Simulation summary

compound & symmetry & case & theory & remark & result & experiment \\
\hline
BrCl$_5$Cs$_2$Sn & No. 107 & lattice fixed to that of Cs$_2$GeCl$_5$Br & HSE06 & - & computed bandgap 3.68 eV & - \\
BaO$_8$S$_2$Zn & No. 147 & - & r2SCAN & - & heat of formation -2.05 eV per atom & - \\
ScCoC & P42/mmc & spins alternating (110) planes & PBEsol & doubtful & net magnetic moment μ 0.00 μ_B/atom & - \\
C$_3$Si$_2$ & No. 44 & - & HSE06 & - & computed bandgap 0.00 eV & - \\
Cd$_4$HgSe$_6$Zn & No. 1 & - & SevenNet-0+D3(BJ) (machine-learned potential) & - & heat of formation -0.52 eV per atom & - \\
NpPt$_2$ & No. 227 & - & HSE06 & - & cell volume per atom 19.1 Å^3/atom & - \\
LaAlCl6 & C2 & - & r2SCAN+D3(BJ) & - & cell volume per atom 27.7 Å^3/atom & - \\
As$_2$IrMnSr & No. 22 & ε_[001] = +1.6%, uniaxial & PBEsol & - & unit cell dimension a 5.567 Å; b lattice parameter 5.570 Å; c lattice constant 12.48 Å; ρ$_{calc}$ 8.318 g/cm^3; mean nearest-neighbor separation 2.602 Å; shortest Ir–X distance (X in the first shell) 2.440 Å & - \\
NaO$_5$PZr & No. 15 & +3.6% (001) biaxial strain, out-of-plane dimension fixed & r2SCAN & doubtful & hole effective mass m$_h$* harmonically averaged over directions 0.897 m_e & - \\
Sc2MnAgC & P4/mmm & +1.5% shear strain between [001] and [110] & r2SCAN & - & optical reflectivity at a wavelength of 589 nm 38.70 %; refractive index n (λ = 589 nm) 2.582; imaginary refractive index (589 nm) 2.005; refractive index n (λ = 193 nm) 1.542; imaginary refractive index (193 nm) 1.878 & - \\
Al$_5$Co$_2$Ta & No. 139 & at 1.5 GPa & HISS+SOC & - & density of states within about 0.2 eV of the Fermi energy 0.101 states/eV per atom & - \\
Ga$_3$Mg$_2$Mn & No. 166 & - & HSE06 & - & density of states within about 0.4 eV of the Fermi energy 0.269 states/eV per atom; maximum site-projected spin moment 3.708 μB & - \\
AsAuPb & No. 198 & - & PBEsol & without LO-TO splitting & highest Γ-point phonon frequency 183 cm^-1 & - \\
SeTe & No. 1 & ε_[100] = +0.5%, uniaxial & r2SCAN+D3(BJ) & - & computed minimum direct energy gap 0.724 eV & unstrained Se0.5Te0.5 (alloy, P3121): optical gap = 0.75 eV (approximate, nominal composition, optical absorption) \\
CuTa$_9$ & No. 65 & - & r2SCAN & - & cell volume per atom 17.5 Å^3/atom & - \\
Ag$_3$ClI$_2$ & No. 44 & - & MACE-MPA-0 (machine-learned potential) & - & bulk modulus B 27 GPa & - \\
GeMo$_2$Sn & No. 160 & - & PET-OMat-S (machine-learned potential) & - & cell volume per atom 17.4 Å^3/atom & - \\
α-tetrathiafulvalene (C$_6$H$_4$S$_4$) & No. 14 & +1.5% (001) biaxial strain, out-of-plane dimension fixed & r2SCAN+D4 & - & hole effective mass m$_h$* harmonically averaged over directions 2.337 m_e; strain energy E$_s$ 0.475 meV/atom; ⟨σ$_∥$⟩ (tension positive) 0.348 GPa & - \\
FeMn$_2$Ni & No. 10 & - & PBEsol & doubtful & net magnetic moment μ 0.45 μ_B/atom & - \\
O$_4$SnTi & No. 9 & - & PET-OMAD-S (machine-learned potential) & - & cell volume per atom 24.2 Å^3/atom & - \\
NaAgF2 & Pmma & - & PBEsol & - & m$_e$* 0.42 m_e & - \\
NbS$_3$SeW & No. 156 & - & r2SCAN+D3(BJ) & - & bulk modulus B 57 GPa & - \\
Mg3PdAu5Zn3 & Imm2 & +1.5% uniaxial strain along [100] & HSEsol & - & computed bandgap 0.00 eV & - \\
Bi$_4$HfPt$_4$Zr$_2$ & No. 121 & - & MACE-MPA-0 (machine-learned potential) & - & cell volume per atom 25.2 Å^3/atom & - \\
ScInS2 & P63/mmc & -0.5% biaxial strain in the (10-10) plane & LDA & - & m$_e$* 0.40 m_e & - \\
NiPtZn$_7$ & No. 42 & - & MACE-MPA-0 (machine-learned potential) & - & bulk modulus B 97 GPa & - \\
VW2 & P21/m & - & LDA & - & density of states within about 0.2 eV of the Fermi energy 0.592 states/eV per atom & - \\
Ga$_2$Ir$_3$Ti & No. 123 & at 5 GPa & r2SCAN-L & - & density of states within about 0.2 eV of the Fermi energy 0.368 states/eV per atom & - \\
C$_{16}$H$_6$S$_6$ & No. 15 & at 6 GPa & r2SCAN+D3(BJ)-ATM & - & computed minimum direct energy gap 1.532 eV & - \\
CrPPt$_5$ & No. 123 & magnetic ordering: ferromagnetic & PBEsol+SOC & - & density of states within about 0.4 eV of the Fermi energy 0.708 states/eV per atom; maximum site-projected spin moment 2.950 μB; maximum absolute local orbital moment 0.175 μB & - \\
FeSbSc & No. 186 & magnetic ordering: ferromagnetic & PBEsol & - & net magnetic moment μ 0.47 μ_B/atom & - \\
YPt2B2 & Fddd & - & PBEsol & - & lowest optical-branch frequency at the BZ center (negative for an imaginary mode) 31.67 cm^-1 & - \\